With r2SCAN, we obtain for scandium nickel arsenide (ScNi3As2) in C2/m a formation energy of -0.68 eV/atom.
With r2SCAN+rVV10, we obtain for NaNbTe2 in P63/mmc a formation energy of -0.77 eV/atom.
Calculations on YSc4Ni5 intermetallic in P4/mmm with r2SCAN yield a formation energy of -0.43 eV/atom.
Calculations on thallium cerium actinium sulfide (Tl2CeAcS4) in P2/m with r2SCAN+rVV10 yield a formation energy of -1.69 eV/atom.
With r2SCAN, we obtain for EuPb2SbO6 in R-3 a formation energy of -1.87 eV/atom.
With r2SCAN, we obtain for TaNi4Au intermetallic in F-43m a formation energy of -0.24 eV/atom.
With r2SCAN+U+rVV10, we obtain for CrCsGe2Cl8 in P-3 a formation energy of -1.30 eV/atom.
With r2SCAN, we obtain for CaCu2Al intermetallic in R-3m a formation energy of -0.28 eV/atom.